Calculated properties

According to r²SCAN+rVV10, the reaction Zr-O + H2S → Zr-SH + H-O of one molecule with one Zr-O bond in glassy ZrO2 (reaction product for a single bond of length 2.01 Å selected for low TS energy, target Zr bound to 6 O, departing O bound to 3 Zr at 99° and 151° from the bond) (remark: a learned potential made the glass; other bonds change too; the attacked bond doesn't fully break) has a Bader charge on the attacked Zr atom of 2.63 e, an atoms-in-molecules (AIM) net charge of the leaving oxygen of -1.35 e, a Bader charge on the S atom of the molecule of -0.81 e and a QTAIM charge of the transferred H atom of 0.63 e.
According to r²SCAN+rVV10, the reaction Zr-O + H2 → Zr-H + H-O of one molecule with one Zr-O bond in glassy Zr2Al2O7 (at one 2 Å bond picked for a low product, with the attacked Zr bonded to 6 O, and the leaving O to 3 Zr at angles of 103° and 126° to the bond, before the molecule comes) (remark: a learned potential made the glass) has a Bader charge on the attacked Zr atom of 2.61 e and an atoms-in-molecules (AIM) net charge of the leaving oxygen of -1.29 e.